Computed values

compound	case	functional	remark	Ti 2p3/2 initial-state shift vs. the substrate line [eV]
hydroxylated anatase TiO2(001), with 4.7 terminal OH per nm²	surface Ti atom (bonded to 6 O; 1.5 Å below the adsorbate-free surface's top heavy atom) beside intact adsorbed SiCl4, coverage 0.78 per nm²	r2SCAN ΔSCF on r2SCAN+rVV10 geometries	its lab check passed, but had no case like this; the real surface's full reconstruction is left out; less sure for a transition metal in a compound	-0.40